DFT results

Crystal; Space group; System; Functional; Remark; Result; lab value
NbN (niobium nitride); I4₁md; -; PET-OMAD-S (machine-learned potential); without LO-TO splitting; maximum zone-center phonon frequency (no LO-TO splitting) 531 1/cm; -
HfSn₃S₂Se₆; P3m1; -; HSE06@PBE; -; calculated lowest direct band-gap energy E_dir 1.560 eV; -
Au₈S; Immm; initial space group: Immm; DFT-PBEsol; -; ΔH_f 0.27 eV atom⁻¹; -
FeCr2S2Se2; C2/m; -0.8% biaxial strain in the (001) plane; DFT-PBE; -; magnetic moment per atom 0.29 Bohr magnetons per atom; -
TiPt₃SSe₇; Pm; -; PBE+D3(BJ); doubtful: it relaxed to a cell whose proportions differ from the given one's by over 8%; average volume per atom 20.1 Å3/atom; -
ZrCo₆Ge₃Si₃; P-6m2; at 1.5 GPa; MS2; -; density of states within about 0.4 eV of the Fermi energy 0.469 states/eV per atom; -
SrNi₂Ge₂; I4/mmm; at 9 GPa; AM05; -; density of states within about 0.2 eV of the Fermi energy 0.655 states/eV per atom; -
Zr₂VRu₃Si₃; Amm2; +2% biaxial strain parallel to (001); DFT-PBEsol; -; magnetic moment per atom 0.14 Bohr magnetons per atom; -
NbPbC₂; P-3m1; -; DFT-PBEsol; -; density of states within about 0.2 eV of the Fermi energy 0.368 states/eV per atom; -
Nb₂VRe; P2/m; +2% [010] uniaxial strain, lateral dimensions fixed; DFT-PBEsol; without LO-TO splitting; maximum zone-center phonon frequency (no LO-TO splitting) 278 1/cm; -
Sn3S4Se2; P3m1; -; HSE06@PBE; -; calculated lowest direct band-gap energy E_dir 1.856 eV; -
Ni₃Pt; Pm-3m; fixed Ni₃Fe cell; AM05; doubtful; magnetic moment per atom 0.38 Bohr magnetons per atom; unstrained Ni3Pt (Cu3Au type, Pm-3m): saturation moment per atom = 0.415 μB (0 K, ordered state)